Calculated properties

When Be-doped wurtzite ZnO with Be on 25% of cation sites ((0001) film at +3% biaxial strain, one quasi-random Zn36Be12O48 cell, lowest unconstrained path found for polarization reversal in 48 formula units) is calculated with r2SCAN+rVV10 (remark: not checked against measurements), the energy barrier for polarization reversal is 44.9 meV per formula unit.

We ran HSE06 on r2SCAN geometries on an O atom (bonded to 3 In at 2.06 to 2.22 Å) in In2O3 (amorphous) (defect-free, quenched sample 7) (remark: such values missed their lab check; a learned potential made the glass) and found that its ¹⁷O quadrupolar coupling constant C_Q is -1.63 MHz.

We ran DFT (r2SCAN) on an In vacancy near the Al2O3/InP(001) interface with In termination (9.4 Å into the InP from interface 2, the lower cation-terminated (001) face of InP against Al2O3, at a site bonded to 4 P) (remark: one site in one model; a metastable level in HSE06; the same calculation in HSE06 missed its lab check) and found that its defect transition level (-2/-3) above EV of InP is 0.77 eV.

We ran r2SCAN+rVV10 on one CH4 molecule in amorphous phase of GeS2 (at one cell's lowest site, centred 2.98 Å from the nearest atom of the undisturbed glass, closest contact H to S 2.77 Å) (remark: not checked against measurements; a learned potential made the glass) and found that its solution energy E_sol (gas-phase reference, negative = bound) is -0.13 eV and its zero-point vibrational energy (ZPVE) correction to the solution energy is 0.05 eV.